gaseous RuH2(CO)2⁺, doublet, rearranged, cation of: dicarbonyldihydridoruthenium / ωB97X-D3(BJ) / shortest Ru–H interatomic distance 1.631 Å / shortest Ru–C interatomic distance 2.006 Å
gaseous RuH2(CO)4⁺, doublet, rearranged, cation of: tetracarbonyldihydridoruthenium / ωB97X-D3(BJ) / shortest Ru–H interatomic distance 1.891 Å / shortest Ru–C interatomic distance 1.996 Å